Simulation summary

formula  space group  case  functional  remark  result
polar orthorhombic (Pca21) HfO2 with Al on 6.25% of the cation sites and compensating vacancies on 1.56% of the O sites  -  clamped to the polar phase's (001) plane at -1% biaxial strain, in its own lowest orientation, one quasi-random Hf30Al2O63 cell  HSE06 on r2SCAN+rVV10 geometries  not checked against measurements  energy above the polar Pca2_1 film 0.0 meV per formula unit
gaseous YCl  -  name: yttrium monochloride  ωB97M-V//ωB97X-D3(BJ)  not checked against measurements  vertical IP 6.63 eV; adiabatic ionisation energy 6.60 eV; vertical electron affinity 0.37 eV; adiabatic electron affinity Eea 0.51 eV; anion VDE 0.61 eV
H abstraction from NH3* by Me-amd* yielding NH2* and HMe-amd* on the (10-15) surface of ruthenium  -  HMe-amd: N,N'-dimethylacetamidine, Me-amd: N,N'-dimethylacetamidinate  harmonic transition-state theory on RPBE//rev-vdW-DF2  -  log₁₀(k1/s⁻¹), forward step, per site with θ = 1 for each adsorbed reactant, T = 200 °C 2.1; log₁₀(k1/s⁻¹), forward step, per site with θ = 1 for each adsorbed reactant, T = 300 °C 3.7; log₁₀(k1/s⁻¹), forward step, per site with θ = 1 for each adsorbed reactant, T = 400 °C 4.9; log10 of the reverse reaction rate per site in s⁻¹ at unit coverages and 300 °C 7.0
protonolysis reaction Al(CH3)3 + (CH3)3CNH2 → Al((CH3)3CNH)(CH3)2 + CH4 in the gas phase  -  -  ωB97X-D3(BJ)  -  length of the newly formed Al–N bond in the first product 1.78 Å; Mayer bond order of the new Al-N bond in the first product 1.21; Hirshfeld charge of Al in the first product 0.56 e; distance between the newly bonded H and C atoms in the second product 1.10 Å; MBO(H–C) for the new bond in the second product 1.00
CH3NC(CH3)NCH2(ads) on Ir(111)  -  -  detailed balance with unit sticking on rev-vdW-DF2  this method missed its lab check on binding energies  desorption rate constant at 200 °C, log10(k/s⁻¹) -14.9; desorption rate constant at 300 °C, log10(k/s⁻¹) -9.0; desorption rate constant at 400 °C, log10(k/s⁻¹) -4.8
reaction MoF(OH)(g) + e⁻ → MoF⁺(g) + OH(g) + 2e⁻  -  -  CCSD(T)//ωB97X-D3(BJ)  not checked against measurements  0 K thermochemical threshold energy 12.24 eV
SrRh6As4  P-6m2  cell and coordinates from the r²SCAN meta-GGA  DFT-r2SCAN  -  G/A (ballistic) across (0001) 0.403 ×10¹⁵ S/m²; G/A (ballistic) across (10-10) 0.386 ×10¹⁵ S/m²; G/A (ballistic) across (11-20) 0.396 ×10¹⁵ S/m²; G/A (ballistic) across (10-11) 0.395 ×10¹⁵ S/m²
YAl3N4  Cm  nickel on the aluminum site, ordered compound, not a random alloy, Wyckoff site 2a, 4 × N at d_avg = 1.96 Å  DFT-r2SCAN  -  shortest Ni–N bond length, q = -2 2.02 Å; distance of the Ni atom from the lattice site, charge -2 0.63 Å